Computed values

formula & space group & case & functional & ¹⁴N A-tensor eigenvalue of smallest magnitude [MHz] & principal component of A(¹⁴N) with the second-largest magnitude [MHz] & largest-magnitude principal value of the ¹⁴N hyperfine tensor [MHz] & core contribution to A$_{iso}$(¹⁴N) [MHz] \\
\hline
2H-AlN & - & complex formed by a scandium atom occupying an aluminum lattice site and a vacancy on the aluminum sublattice ($\mathrm{Sc_{Al}}$–$\mathrm{V_{Al}}$), charge 0, spin 3/2, about Cs symmetry, nucleus: N with 3 Al at 1.87 to 1.89 Å, with the most spin, mean of 2 alike & HSE06 & -1.19 & -1.26 & 33.4 & -11.5 \\
wurtzite GaN & P63mc & Fe on Ga's site next to interstitial N, charge 0, spin 2, about Cs symmetry, nucleus: N with 3 Ga at 1.92 to 1.95 Å and 1 Fe at 1.99 Å, 1.99 Å from the atom with the most spin, mean of 2 alike & HSE06 & 4.02 & 4.64 & 7.16 & -1.26 \\